Calculations on YNiSiN in P4/nmm with HSE yield a density of states within about 0.2 eV of the Fermi energy of 0.277 states/eV per atom. Calculations on a (10-10) slab of Zr$_{6}$CN$_{2}$ in P-31m (9.8 Å thin film) with r2SCAN+SOC yield a density of states within about 0.2 eV of the Fermi energy of 0.893 states/eV per atom.